| compound | case | theory | remark | result |
|---|---|---|---|---|
| gaseous SiHFCl2 | name: dichlorofluorosilane | PBE0-D3(BJ)//ωB97X-D3(BJ) | this method's mean absolute error is over its lab check's limit | adiabatic electron affinity 0.39 eV |
| gaseous Ti(vinyl)3 | name: trivinyltitanium | ωB97M-V//ωB97X-D3(BJ) | not checked against measurements; a ground state's spin is unsure | adiabatic electron affinity (the anion is rearranged) 0.60 eV |
| gaseous SiCp | name: (cyclopentadienyl)silicon | r2SCAN-D4//ωB97X-D3(BJ) | not checked against measurements; a ground state's spin is unsure | adiabatic electron affinity (the anion is rearranged) 0.61 eV; anion vertical detachment energy (the anion is rearranged) 1.35 eV |
| gaseous CH2FO | name: fluoromethoxy radical | PBE0-D3(BJ)//ωB97X-D3(BJ) | this method's mean absolute error is over its lab check's limit | adiabatic electron affinity 2.30 eV |
| gaseous YF | name: yttrium monofluoride | B2GP-PLYP-D3(BJ)//ωB97X-D3(BJ) | not checked against measurements; more diffuse functions might bind the anion more | adiabatic electron affinity 0.11 eV; anion vertical detachment energy 0.13 eV |
| gaseous Si(OMe)(OiPr) | name: isopropoxo(methoxo)silicon | ωB97M-V//ωB97X-D3(BJ) | not checked against measurements; the ion is at best metastable | adiabatic electron affinity -0.31 eV |
| gaseous SiHClBrI | name: bromochloroiodosilane | ωB97M-V//ωB97X-D3(BJ) | not checked against measurements | adiabatic electron affinity 1.08 eV; anion vertical detachment energy 2.66 eV |
| gaseous InMeF(dmp) | name: (3-dimethylaminopropyl)fluoro(methyl)indium | ωB97M-V//ωB97X-D3(BJ) | not checked against measurements; the ion is at best metastable; a dipole-bound anion wouldn't show in this basis | adiabatic electron affinity (the anion is rearranged) -0.14 eV |
| gaseous Fe(CO)2 | name: dicarbonyliron | r2SCAN-D4//ωB97X-D3(BJ) | not checked against measurements; the double hybrid and the other functionals disagree; a ground state's spin is unsure | adiabatic electron affinity 1.23 eV |
| gaseous Co(NH3) | name: amminecobalt | ωB97M-V//ωB97X-D3(BJ) | not checked against measurements; a ground state's spin is unsure | adiabatic electron affinity (the anion is in loosely held pieces) 0.35 eV |
| gaseous AlBr2(SMe2) | name: dibromo(dimethyl sulfide)aluminium | ωB97M-V//ωB97X-D3(BJ) | not checked against measurements | adiabatic electron affinity 1.97 eV |
| gaseous CHF=CH | name: 2-fluorovinyl radical | r2SCAN-D4//ωB97X-D3(BJ) | this method's mean absolute error is over its lab check's limit | adiabatic electron affinity 1.38 eV |